Calculations on BaMo2O6 [P2_12_12_1] with DFT-r2SCAN yield a magnetic moment of 0.00 μB per atom.
Calculations on Sc3AsSe6 [P1] with r²SCAN+rVV10 yield a magnetic moment of 0.00 μB per atom.
With DFT-r2SCAN, we obtain for Ag2Ir2O5 [Cm] a magnetic moment of 0.00 μB per atom.
With r²SCAN+rVV10, we obtain for LaTiSbS6 [P2_1/c] a magnetic moment of 0.00 μB per atom.
With DFT-r2SCAN, we obtain for Zr3VPd4Pb4 [P-43m] (remark: the magnetic order is undecided) a magnetic moment of 0.09 μB per atom.
With r²SCAN+U+rVV10, we obtain for CoMn2S3 [I-42d] a magnetic moment of 0.33 μB per atom.
With DFT-r2SCAN, we obtain for SrIn2WTe6 [P-1] a magnetic moment of 0.00 μB per atom.
With DFT-r2SCAN, we obtain for Sr3Ta3Ni4 [Pbcm] (remark: the magnetic order is undecided) a magnetic moment of 0.03 μB per atom.